Calculated properties

a-InGaO (In:Ga = 1:2), Ga atom (bonded to 4 O; 3.37 Å from the defect) at an O vacancy holding one H (charge -1; as H on metal; the missing O was bonded to 1 In and 3 Ga; nearest metals Ga at 1.7 Å, Ga at 1.9 Å, Ga at 2.2 Å, In at 2.5 Å and Ga at 3.4 Å) | r2SCAN (remark: such values missed their lab check; a learned potential made the glass; it may ionize in a larger cell; metals trap two of the electrons, and in HSE06 such forms are almost never as stable as charge +1) | quadrupole interaction constant C_Q of the ⁷¹Ga nucleus: -16.0 MHz | asymmetry parameter of the nuclear quadrupole interaction: 0.69